With r2SCAN+rVV10, we obtain for a free-standing (101) film of 7 cation layers cut from non-polar orthorhombic (Pbcn) Hf0.5Zr0.5O2 (indexed on a 4.9 × 5.7 × 5.2 Å cell, Hf and Zr in alternate planes, bare) (remark: not checked against measurements; the k-mesh can miss a band edge) an electron affinity (from the bulk band edge, mean of both faces) of 1.94 eV.
With one-shot HSE06 on r2SCAN+rVV10 orbitals and geometries, we obtain for a substrate-free ZrO2 film 6 cation layers thick, cut parallel to the (010) plane of the antipolar Pbca crystal (indexed with a = 10.1 Å, b = 5.3 Å, c = 5.1 Å, clean slab biaxially strained by -1.5%) (remark: not checked against measurements; the k-mesh can miss a band edge) an electron affinity (from the bulk band edge, mean of both faces) of 3.35 eV.
With one-shot HSE06 on r2SCAN+rVV10 orbitals and geometries, we obtain for a free-standing (211) film of 5 cation layers cut from antipolar orthorhombic (Pbca) HfO2 (indexed on a 10.0 × 5.2 × 5.0 Å cell, at +1.5% biaxial strain, bare) (remark: not checked against measurements; the k-mesh can miss a band edge) an electron affinity (from the bulk band edge, mean of both faces) of 2.17 eV.